Calculated properties

PBEsol+SOC predicts that the (100) surface plane of Ni<sub>2</sub>RhFe [#139] (3.6 Å film) has a DOS within ~0.2 eV of E<sub>F</sub> of 1.329 states/eV per atom, a maximum spin magnetic moment on a single atom of 3.065 Bohr magnetons and a maximum on-site orbital magnetic moment (absolute value) of 0.068 Bohr magnetons.

PBEsol gives the neutral point defect v<sub>Ir</sub> in Co<sub>4</sub>IrTa [#216] (24-atom cell) a DOS within ~0.4 eV of E<sub>F</sub> of 1.374 states/eV per atom, a spin polarization P close to the Fermi level of -45.25 %, a total magnetization of the cell of 19.53 Bohr magnetons and a maximum spin magnetic moment on a single atom of 1.280 Bohr magnetons.